Calculated properties

Crystal & Space group & System & Theory & Result \\
\hline
NaCuO2 & C2/m & - & r2SCAN+U & calculated band gap 1.1 eV \\
Mg₃HgS₄ & Pmn2₁ & temperature: 300 & r2SCAN & κ_L along the highest-κ direction at 300 K (r2SCAN, BTE) 4.21 W/(m·K); average lattice thermal conductivity κ_L at 300 K without isotope scattering (Boltzmann transport equation, r2SCAN) 4.01 W/(m·K); 4-phonon to total scattering rate ratio for heat-carrying modes (phonon BTE, r2SCAN, 300 K) 20.5 %; Λ_50 at 300 K (phonon BTE, r2SCAN) 24.9 nm; BTE-calculated LTC along the a axis at 300 K using r2SCAN 4.19 W/(m·K); lattice thermal conductivity along the b axis at 300 K (BTE, r2SCAN) 3.37 W/(m·K) \\
Dy₄Ni₃Ir & Pmm2 & - & r2SCAN & density 10.54 g/cc; decomposition energy ΔE_d (compound minus competing phases) 25 meV/atom; DOS at the Fermi level 0.69 per eV per atom \\
Zr₂PbC & P6₃/mmc & spin-orbit: if heavy & the bands' velocities (r2SCAN, with PBEsol's spin-orbit correction) & ω_p (r2SCAN + SOC correction, if any) 4.68 eV \\
YHf₂Co₉ & R3̄m & - & r2SCAN & density 9.98 g/cc; decomposition energy ΔE_d (compound minus competing phases) 31 meV/atom; E_coh 5.12 eV per atom; DOS at the Fermi level 1.08 per eV per atom \\
Cu2TeS & P-4m2 & (102) surface & r2SCAN & surface energy 0.4 J/m2 \\
AlSiCN & Pca2₁ & - & HSE06 & cell volume per atom 10 A^3/atom \\
BaCuSiTe₃ & Pc & - & r2SCAN+rVV10 & bulk elastic modulus 27 GPa \\